Simulation summary

## ScNi6AsP3 (P-6m2, no. 187), uniaxially strained by +2.4% along [0001], zero transverse strain
r2SCAN results
calculated band gap Eg: 0.00 eV